1. elementary step Si3H8* → SiH3SiHSiH3* + H* on NiSi2(111) (Si termination) with CO pre-adsorbed at 7.8 per nm², A = 1.15 nm²: rev-vdW-DF2 (remark: the layer has a lower arrangement that the search missed; counts from the reactant's rearranged layer; the top may be too high, as its layer is in a higher form than the reactant's; the layer is metastable) Si-H distance in the transition state (breaking bond) 1.69 Å, magnitude of the transition state's imaginary frequency (rigid slab) 147 cm-1, net Bader charge on the adsorbate in the transition state -0.13 e, zero-point correction to the forward barrier -0.08 eV
2. β-Si3N4(0001) functionalized with NH2 at 6.0/nm² and NH at 6.0/nm², band of the bend of NH bonded to Ru and Si (the lower in wavenumber of 2 such; one mode per cell) at the reacting site after the step N-H* + RuCp2 → N-Ru(C5H5)* + CpH, simulation cell of 1.5 nm²: r2SCAN+rVV10 (remark: the product may have lower forms; less sure, as it couples to atoms that were held) share of the named motion in the band 80 %
3. α-quartz GeO2 in P3_121, hydrogen interstitial defect complexed with a nitrogen atom occupying an oxygen lattice site, charge +1, spin 1/2, about C1 symmetry, nucleus: O with 2 Ge at 1.74 to 1.75 Å, 3.28 Å from the atom with the most spin: r2SCAN on HSE06 geometries (remark: in a test radical the isotropic part was over 25% off the all-electron value) isotropic ¹⁷O hyperfine coupling a -2.43 MHz, axial ¹⁷O hyperfine coupling b (A∥ = a + 2b) -1.44 MHz
4. cleavage of the Si–O bond in Si(CH3)(OH)2-OSiH3, a molecular model of low-k organosilicate glass, by the F⁻ ion in water, extra explicit waters: 4, etchant: 1 M, mechanism: associative: r2SCAN-D4/SMD//B3LYP-D4 (remark: this method missed its lab check) Gibbs energy of the reactant complex relative to the separated reactants (25 °C) 4.8 kJ/mol, Gibbs energy of the first transition state relative to the separated reactants (Si-F forms, 25 °C) 39.1 kJ/mol, Gibbs energy of the intermediate relative to the separated reactants (adduct, 25 °C) 36.6 kJ/mol, Gibbs energy of the second transition state relative to the separated reactants (Si-O breaks, 25 °C) 53.8 kJ/mol, Gibbs energy of the product complex relative to the separated reactants (25 °C) 13.6 kJ/mol
5. BH3* → BH2* + H* on acac-precovered Ru(10-15) (1.8 acac/nm²), 1.69 nm² cell, acac: acetylacetonate: harmonic transition-state theory on rev-vdW-DF2 (remark: this method missed its lab check on clean surfaces' barriers; the barrier may be too high, as the path starts above the reactants' lowest state; any barrier to entering the layer is left out) log10 of the reaction probability per collision from the gas (300 °C, if the layer doesn't block it) 0.0
6. CHF3 on the α-cristobalite SiO2(101) facet with 4.9 F atoms per nm², molecular adsorption, coverage 0.61 nm⁻²: HSE06-D3//r2SCAN+rVV10 (remark: not checked against measurements) adsorption energy (negative if bound) -0.20 eV
7. Nb2O5 glass, reaction Nb-O + HF → Nb-F + H-O of one molecule with one Nb-O bond, for one 3.99 Å Nb–O bond chosen for its low-energy transition state, attacked Nb coordinated by 6 O, leaving O by 2 Nb, Nb–O–Nb angles 55° and 167° to that bond: r2SCAN+rVV10 (remark: a learned potential made the glass; other bonds change too; the molecule falls apart with no barrier; the attacked bond doesn't fully break; counted from a lower form of the glass) zero-point correction to the reaction energy (from the free gas and the empty glass) 0.09 eV
8. zinc-blende GaAs in F-43m, Si on Ga's site next to a vacancy of Ga, charge -1, spin 1/2, about C1 symmetry, nucleus: Ga with 4 As at 2.45 to 2.48 Å, 2.45 Å from the atom with the most spin: r2SCAN on HSE06 geometries (remark: the isotropic part lacks core polarization; in a test radical the isotropic part was over 25% off the all-electron value) isotropic ⁶⁹Ga hyperfine coupling a -28.3 MHz, axial ⁶⁹Ga hyperfine coupling b (A∥ = a + 2b) 4.06 MHz
9. fluorine substituting for oxygen in amorphous indium zinc oxide with In:Zn = 1:1, O site originally coordinated by three Zn (1.93, 1.95, 2.18 Å) and one In (2.05 Å): DFT (r2SCAN) (remark: a learned potential made the glass; not checked against measurements; one site in one model) Fermi level, counted upwards from the conduction band minimum, at which the ion takes two electrons and parts into a neutral O vacancy and a distant ion (charge +1) 0.70 eV
10. gas-phase abstraction Cu(P(CH3)3)(acac) + H → Cu(CH3C(O)CHC(CH2)O)(P(CH3)3) + H2, acac: acetylacetonate: PBE0-D3(BJ)//ωB97X-D3(BJ) (remark: the same calculation in ωB97M-V missed its lab check on transition metals' reaction enthalpies) reaction enthalpy at 298 K -35.3 kJ/mol
11. gas-phase WHF5 + AlH3 ligand-exchange product complex before dissociation into WH2F4 and AlH2F, spin singlet: ωB97X-D3(BJ) Al-F distance (bond that the reaction forms) 1.82 Å, Al-F Mayer bond order (bond that the reaction forms) 0.61
12. •As≡Ga2Al dangling bond with an added H, near the Al2O3/GaAs(001) interface with As termination, bottom As-terminated (001) GaAs/Al2O3 interface #2, site 1.0 Å into GaAs: HISS (remark: one site in one model; a lower structure may be missing; the same calculation in HSE06 missed its lab check) transition level above valence band of GaAs (+2/0) 0.32 eV
13. In-Ga-Zn oxide (amorphous, 1:3:6 metal atomic ratio), Zn atom (bonded to 4 O and 1 H; to 4 O without the defect; 1.93 Å from the defect) at interstitial H (charge -1; as H on metal; nearest metals Zn at 1.7 Å, Zn at 1.8 Å, Zn at 1.9 Å, Zn at 2.4 Å and Ga at 3.1 Å): DFT (r2SCAN) (remark: such values missed their lab check; a learned potential made the glass; usually not the lowest form at this charge; includes a lasting rearrangement of the glass) quadrupole coupling C_Q of ⁶⁷Zn -7.1 MHz, field-gradient asymmetry η 0.40
14. GaN(10-10) with one NH2 on each surface Ga atom and one H on each surface N atom, Br atom (no bond to the surface; accepting 5 H bonds from N) of reacted HBr (split into Br (with no bond to the surface) and H (on N)), coverage = 1.01/nm2: r2SCAN ΔSCF on r2SCAN+rVV10 geometries (remark: not checked against measurements; other products may be lower) core-level Br 3d5/2 binding-energy shift (relative to Br bonded to H in gaseous HBr) -5.54 eV, initial-state part of the Br 3d5/2 shift (relative to Br bonded to H in gaseous HBr) -3.17 eV, final-state (screening) part of the Br 3d5/2 shift (relative to Br bonded to H in gaseous HBr) -2.37 eV
15. Os2Al3 in I4/mmm, free-standing 0.88 nm thick (110) film, 4 atomic layers, 300 K, current along [1-1-1]: PBEsol on rescaled r2SCAN geometries (remark: not checked against measurements) ballistic conductance per width (Fermi level shifted by -0.2 eV) 6.19 G₀/nm, ballistic conductance per width (Fermi level shifted by -0.1 eV) 6.63 G₀/nm, ballistic conductance per width (Fermi level shifted by +0.1 eV) 5.17 G₀/nm, ballistic conductance per width (Fermi level shifted by +0.2 eV) 4.19 G₀/nm
16. short-circuited Ru(0001)/HfO2(111)/Ru(0001) capacitor with a polar Pca2_1 film, 6 cation planes thick, hcp Ru strained to fit the film, abrupt single-domain model, polarization counted from cubic fluorite, with 1/2 O added for each outermost cation at its top interface, polarized toward the top interface: RPBE on r2SCAN+rVV10 geometries (remark: not checked against measurements) shift of the top interface's electron barrier from the stoichiometric interface's 0.44 eV